Simulation summary

Compound & Space group & Method & Density of states within about 0.2 eV of the Fermi level [states/eV per atom] & Mean Fermi velocity [10⁵ m/s] \\
\hline
ZnSiAs2 & R3m & LDA & 0.153 & 4.366 \\